Formula & Case & Theory & Remark & log10 of the forward rate constant from the adsorbed state (s⁻¹) at 250 °C \\
\hline
clean copper (111) surface & reaction HfCp(NMe2)3 → Hf(C5H5)(NMe2)2* + NMe2* (HfCp(NMe2)3 = (cyclopentadienyl)tris(dimethylamido)hafnium) at a full inhibitor layer of methanesulfonic acid (bound by MeSO3H → CH3SO3* + ½ H2; 5.4 per nm²), less one molecule per cell,, surface cell area 1.48 nm², p = 10 Pa & transition-state theory on rev-vdW-DF2//r2SCAN+rVV10 & not checked against measurements; an unconfirmed saddle; the inhibitors move aside, over an unknown barrier; the reference layer relaxed to a lower form; with estimated vibrations & -7.8 \\